Q: What does PET-OMat-S (machine-learned potential) give for LuTaSe4 (space group P2/c) (-3% uniaxial strain along [010], other dimensions held) (remark: without LO-TO splitting)?
A: The ω_max(Γ) is 264 cm⁻¹.

Task: estimate the MACE-MPA-0 (machine-learned potential) result for Ag2 Cl2 Cs1 I1 (space group P21/m) (remark: without LO-TO splitting).
Answer: ω_max(Γ) 187 cm⁻¹

Q: What does PET-MAD-S 1.6 (machine-learned potential) give for As1 B3 P1 Sb1 (space group P3m1) (P = 8 GPa) (remark: without LO-TO splitting)?
A: The ω_max(Γ) is 838 cm⁻¹.

Task: estimate the DFT (PBEsol) result for Ag1 C1 N1 O1 (space group R-3) (P = 4 GPa) (remark: without LO-TO splitting).
Answer: ω_max(Γ) 2171 cm⁻¹

Task: estimate the DFT (PBEsol) result for Zr2VMo (space group Fm-3m) (remark: not the ground state; without LO-TO splitting).
Answer: ω_max(Γ) 220 cm⁻¹

Task: estimate the hybrid DFT (HSE06) result for Cu1 Ir1 Zr1 (space group Cmcm) (remark: without LO-TO splitting).
Answer: ω_max(Γ) 232 cm⁻¹

Task: estimate the DFT (PBEsol) result for Ce1 Fe1 Ge3 (space group I4mm) (+2% strain applied along the [001] axis) (remark: without LO-TO splitting).
Answer: ω_max(Γ) 328 cm⁻¹

Q: What does Stillinger-Weber (force field) give for Cd2 S2 Te3 Zn3 (space group R3m) (P = 1 GPa) (remark: without LO-TO splitting)?
A: The ω_max(Γ) is 422 cm⁻¹.

Task: estimate the HISS+SOC result for L12 TaCo3 (space group Pm-3m) (ε_biax = +2.4% in the (111) plane) (remark: without LO-TO splitting).
Answer: ω_max(Γ) 319 cm⁻¹

Task: estimate the Stillinger-Weber (force field) result for Cd4 S1 Se4 Zn1 (space group Imm2) (remark: without LO-TO splitting).
Answer: ω_max(Γ) 411 cm⁻¹

Q: What does MACE-MPA-0 (machine-learned potential) give for Cd2Zn2SSe3 (space group R3m) (remark: without LO-TO splitting)?
A: The ω_max(Γ) is 271 cm⁻¹.

Task: estimate the MACE-MPA-0 (machine-learned potential) result for B2 Nb4 Sn1 Te1 (space group P-6m2) (remark: without LO-TO splitting).
Answer: ω_max(Γ) 475 cm⁻¹